DFT results

Formula  Symmetry  System  Functional  Remark  Formation enthalpy [eV/atom]
Fe3CrNb2  P63/mmc  -  LDA  doubtful: it includes the strain energy of another functional's geometry  -0.22
MoSrF6  Fm-3m  -  GGA-PBEsol  -  -3.00
YS2  C2/m  -  r²SCAN  -  -2.04
NaSrGeNbO6  F-43m  -  r²SCAN  -  -2.66
CuPdPtCo  F-43m  -  PET-OMat-S (machine-learned potential)  -  0.00
Sr2Ge3O8  C2/m  -  GGA-PBEsol  -  -2.25
MgYAsO  P4/nmm  -  HSE06  -  -2.14
ZrPt6Pd2  Imm2  -  PET-MAD-S 1.6 (machine-learned potential)  -  -0.52
FeHf3Sc2  P63/mmc  -  LDA  doubtful: it includes the strain energy of another functional's geometry  0.02
LiSr4TaNb2O12  I4/mmm  -  MS1  doubtful: it includes the strain energy of another functional's geometry  -2.97
Pt3CoNb4Si4  Pm  -  MS-PBEl  doubtful: it includes the strain energy of another functional's geometry  -0.81
ordered Sn0.375Si0.625  Pmm2  -  GGA-PBEsol  -  0.14
In2AgAu2Cu  R3m  -  HSE06  doubtful: it includes the strain energy of another functional's geometry  -0.05
ordered In0.625Ga0.375Se  P3m1  -  r2SCAN+D3(BJ)  -  -0.65
Al3Ga4Sb4As3  Imm2  -  r²SCAN  -  -0.31
Mn2MgB2  I4/mmm  -  r²SCAN  doubtful: it relaxed to a cell whose proportions differ from the given one's by over 8%  -0.08
CdSnZn2Te4  Aem2  -  GGA-PBEsol  -  -0.23
MgCoSn2  Cmcm  -  r²SCAN  -  -0.02
Ag2Cu3Rh4  Imm2  -  PET-OMat-S (machine-learned potential)  -  0.18
V3Re2Al  P4/mmm  -  r²SCAN  -  -0.37
AuSrGe2  Cmcm  -  PET-MAD-S 1.6 (machine-learned potential)  -  -0.55
Hg6Cd4TeS3Se6  Pm  -  MACE-MPA-0 (machine-learned potential)  -  -0.36
In4Cu4Pb3Mg3  C2/m  75% unlike-species pairs, C2/m ordering  PET-OMAD-S (machine-learned potential)  -  0.06
IrCo3Au4Te8  R-3m  -  r2SCAN+rVV10  -  -0.06
C7H5IO2  P21  -  r2SCAN+rVV10  -  -0.22
ZnCuAu2  P4/mmm  -  r2SCAN+D3(BJ)  doubtful: it includes the strain energy of another functional's geometry  -0.15
Rh3Ti2Y2  R-3m  -  BEEF-vdW  -  -0.67
V2Se5  Pmmn  -  rVV10  -  -0.30
CeRuSbO  P4/nmm  -  MS1  -  -1.74
HgAuS  Cmcm  -  optPBE-vdW  -  0.05
ZnPt2Ca2  Immm  -  GGA-PBEsol  -  -0.84
ordered Sn0.8Ge0.2Te  I4/mmm  -  PET-OMat-S (machine-learned potential)  -  -0.24